Calculated properties

Formula & Space group & System & Functional & EA [eV] \\
\hline
(10-10) CFLaO3 surface & P-62m & terminated by O over C, from the bulk band edges & HSE06 & 0.24 \\
(001) AlBr4Cs surface & Pnma & terminated by Br over Br and CsBr2, from the bulk band edges & HSE06 & 2.44 \\
(100) CaGeO5Zr surface & P-1 & terminated by GeO over O, from the bulk band edges & r2SCAN & 4.39 \\
(21-30) 2H-BaMnO3 surface & P63/mmc & terminated by O over O, Ba and O, from the bulk band edges & HSE06 & 2.76 \\